DFT results

We ran r2SCAN meta-GGA on KBaYWO6 (F-43m) (temperature: 900, carriers: electrons, doping: 19) and found that its AMSET electron mobility along the second-best axis at 900 K is 3 cm²/Vs, its Fröhlich scattering fraction for electrons in the impurity-free crystal at 900 K is 100 %, its electron POP scattering rate at 900 K (undoped crystal) is 780.5 per ps, its μe (n = 10¹⁹ cm⁻³, 900 K, AMSET) is 3 cm²/Vs, its n-type electrical conductivity from AMSET at a carrier density of 10¹⁹ cm⁻³ and T = 900 K is 4 S/cm and its AMSET-calculated best-axis power factor (PF) at 900 K, maximized over electron concentration is 9.1 μW/(cm K²).
When Ag3TaSe4 (P-43m, cubic) (temperature: 900, carriers: electrons, doping: 19) is calculated with r2SCAN meta-GGA, the AMSET electron mobility along the second-best axis at 900 K is 4 cm²/Vs, the Fröhlich scattering fraction for electrons in the impurity-free crystal at 900 K is 64 %, the electron POP scattering rate at 900 K (undoped crystal) is 115.0 per ps, the μe (n = 10¹⁹ cm⁻³, 900 K, AMSET) is 3 cm²/Vs, the n-type electrical conductivity from AMSET at a carrier density of 10¹⁹ cm⁻³ and T = 900 K is 5 S/cm and the AMSET-calculated best-axis power factor (PF) at 900 K, maximized over electron concentration is 7.1 μW/(cm K²).
We ran r2SCAN meta-GGA on B-V2O5 (temperature: 900, carriers: electrons, doping: 19) and found that its AMSET electron mobility along the second-best axis at 900 K is 1 cm²/Vs, its Fröhlich scattering fraction for electrons in the impurity-free crystal at 900 K is 99 %, its electron POP scattering rate at 900 K (undoped crystal) is 425.7 per ps, its μe (n = 10¹⁹ cm⁻³, 900 K, AMSET) is 2 cm²/Vs, its n-type electrical conductivity from AMSET at a carrier density of 10¹⁹ cm⁻³ and T = 900 K is 4 S/cm and its AMSET-calculated best-axis power factor (PF) at 900 K, maximized over electron concentration is 16.3 μW/(cm K²).
We ran r2SCAN meta-GGA on CoSbS (Pbca) (temperature: 900, carriers: electrons, doping: 19) and found that its AMSET electron mobility along the second-best axis at 900 K is 9 cm²/Vs, its Fröhlich scattering fraction for electrons in the impurity-free crystal at 900 K is 86 %, its electron POP scattering rate at 900 K (undoped crystal) is 72.6 per ps, its μe (n = 10¹⁹ cm⁻³, 900 K, AMSET) is 9 cm²/Vs, its n-type electrical conductivity from AMSET at a carrier density of 10¹⁹ cm⁻³ and T = 900 K is 15 S/cm and its AMSET-calculated best-axis power factor (PF) at 900 K, maximized over electron concentration is 50.0 μW/(cm K²).
We ran r2SCAN meta-GGA on TlCuHfS3 (Cmcm) (temperature: 900, carriers: electrons, doping: 19) and found that its AMSET electron mobility along the second-best axis at 900 K is 0.0 cm²/Vs, its Fröhlich scattering fraction for electrons in the impurity-free crystal at 900 K is 97 %, its electron POP scattering rate at 900 K (undoped crystal) is 661.1 per ps, its μe (n = 10¹⁹ cm⁻³, 900 K, AMSET) is 3 cm²/Vs, its n-type electrical conductivity from AMSET at a carrier density of 10¹⁹ cm⁻³ and T = 900 K is 5 S/cm and its AMSET-calculated best-axis power factor (PF) at 900 K, maximized over electron concentration is 37.4 μW/(cm K²).
When AgInSiTe4 (I-4, tetragonal) (temperature: 900, carriers: electrons, doping: 19) is calculated with r2SCAN meta-GGA, the AMSET electron mobility along the second-best axis at 900 K is 21 cm²/Vs, the Fröhlich scattering fraction for electrons in the impurity-free crystal at 900 K is 87 %, the electron POP scattering rate at 900 K (undoped crystal) is 128.3 per ps, the μe (n = 10¹⁹ cm⁻³, 900 K, AMSET) is 16 cm²/Vs, the n-type electrical conductivity from AMSET at a carrier density of 10¹⁹ cm⁻³ and T = 900 K is 25 S/cm and the AMSET-calculated best-axis power factor (PF) at 900 K, maximized over electron concentration is 18.5 μW/(cm K²).
When KBaBiUO7 (Imma, orthorhombic) (temperature: 900, carriers: electrons, doping: 19) is calculated with r2SCAN meta-GGA, the AMSET electron mobility along the second-best axis at 900 K is 0.0 cm²/Vs, the Fröhlich scattering fraction for electrons in the impurity-free crystal at 900 K is 96 %, the electron POP scattering rate at 900 K (undoped crystal) is 1266.0 per ps, the μe (n = 10¹⁹ cm⁻³, 900 K, AMSET) is 1 cm²/Vs, the n-type electrical conductivity from AMSET at a carrier density of 10¹⁹ cm⁻³ and T = 900 K is 1 S/cm and the AMSET-calculated best-axis power factor (PF) at 900 K, maximized over electron concentration is 8.0 μW/(cm K²).
When Mg3BiSb5 (I212121) (temperature: 900, carriers: electrons, doping: 19) is calculated with r2SCAN meta-GGA, the AMSET electron mobility along the second-best axis at 900 K is 69 cm²/Vs, the Fröhlich scattering fraction for electrons in the impurity-free crystal at 900 K is 81 %, the electron POP scattering rate at 900 K (undoped crystal) is 70.2 per ps, the μe (n = 10¹⁹ cm⁻³, 900 K, AMSET) is 51 cm²/Vs, the n-type electrical conductivity from AMSET at a carrier density of 10¹⁹ cm⁻³ and T = 900 K is 81 S/cm and the AMSET-calculated best-axis power factor (PF) at 900 K, maximized over electron concentration is 56.4 μW/(cm K²).